Simulation summary

At the r2SCAN+rVV10 level, one adsorbed Ru atom on an Mg(0001) substrate (remark: functionals disagree on its spin) shows a minimum adatom–Mg distance at the TS of the lowest-barrier hop of 2.55 Å, a transition-state height above the clean surface's topmost atom, for the lowest-barrier hop of 1.63 Å and an adatom spin moment magnitude (Hirshfeld) at the lowest-barrier hopping saddle point of 1.98 μ_B.